Computed values

Formula	Space group	Case	Functional	Result	observed
CuV₃	Cmmm, orthorhombic	-	LDA	D(E) averaged from about 0.2 eV below to about 0.2 eV above EF 0.954 states/eV per atom; average electron speed at the Fermi level 3.150 10⁵ m/s	-
VRb₂F₄	I4/mmm, tetragonal	(001) in-plane biaxial strain of +1%, no out-of-plane cell relaxation	HSE06	average nearest-neighbor distance 2.312 angstrom; min. V–1NN distance 2.086 angstrom; longest V bond length in the first coordination shell 2.115 angstrom	-
SnInAu₁₀	C2/m, monoclinic	-	PBEsol	lowest ω_opt(Γ) (< 0 if imaginary) 37.15 cm^-1	-
TaHfN₂	I4₁/amd, tetragonal	-	PBEsol	enthalpy of formation -1.46 eV atom⁻¹	-
Zn₃Hg₂Cd₃S₈	P3m1, trigonal	-	Stillinger-Weber (force field)	mean atomic volume 22.9 Å³/atom	-
Al₃Ga₃InSb₇	R3m, rhombohedral	-	r²SCAN	calculated density 4.970 g/cc; average nearest-neighbor distance 2.674 angstrom; lattice parameter a 4.394 angstrom; cell parameter along the c axis 75.36 angstrom; ⟨dNN⟩ (Sb site, 4-fold coordination) 2.692 angstrom	-
AlGa₄P₅	I4̄m2, tetragonal	-	optB88-vdW	computed minimum direct band gap 1.571 eV	-
SnCuNi₂	I4/mmm, tetragonal	+1% isotropic strain within the (001) plane	PBEsol	D(E) averaged from about 0.2 eV below to about 0.2 eV above EF 0.581 states/eV per atom; average electron speed at the Fermi level 5.118 10⁵ m/s; elastic strain energy 0.657 meV atom⁻¹; mean in-plane stress σ∥ (positive = tensile) 0.593 GPa	-
Co₄CuFeSc₂C₂	I4/mmm, tetragonal	-	PBEsol+DMFT	largest long-lived d-shell local moment in the paramagnetic state 0.420 μB; largest equal-time local magnetic moment of any d shell 1.780 μB; effective mass enhancement 1.462	-
Pb₂SiGe₂C	P3m1, trigonal	-	PBEsol	D(E) averaged from about 0.4 eV below to about 0.4 eV above EF 0.204 states/eV per atom; polycrystalline shear modulus in the Voigt-Reuss-Hill approximation 27.84 GPa; E_Hill 72.48 GPa; elastic constant C11 101.3 GPa; elastic constant C12 40.43 GPa; elastic constant C13 38.18 GPa	-
HgGaBr4	P-1	-	evGW0@PBEsol	computed electronic band gap 4.39 eV	-
delta-Ga₂O₃	-	3 GPa	r²SCAN	computed electronic band gap 3.37 eV	Ga2O3 (C2/m) at ambient pressure: band gap 4.9 eV (bulk)